Simulation summary

Within DFT (r2SCAN), monoclinic InZr₂Te₄ (C2/m, no. 12) is found to have a polarization contrast in reflectance at 555 nm of 12 points.
Sc2Se2S (Fddd) was studied in hybrid DFT (HSE06), where its computed E_gap equals 1.6 eV.
Within r2SCAN's bands fitted to HSE06's (with spin-orbit coupling), monoclinic SrW₂O₆ (C2/m, no. 12) is found to have a HSE06+SOC band gap of the bands used of 2.55 eV.
Within Boltzmann equation in r2SCAN, Ca2Si5N8 (Cc) is found to have a Wigner coherence term as a fraction of the total lattice thermal conductivity at 300 K (r2SCAN, Boltzmann transport) of 11.07 %, a κL,max/κL,min at 300 K (r2SCAN, BTE) of 1.69, a lowest principal lattice thermal conductivity at 300 K from the phonon Boltzmann equation with r2SCAN force constants of 4.45 W/m-K, a mean relative phonon linewidth at 300 K (r2SCAN) of 1.3 % and an average κL at 300 K (BTE, r2SCAN) of 6.25 W/m-K.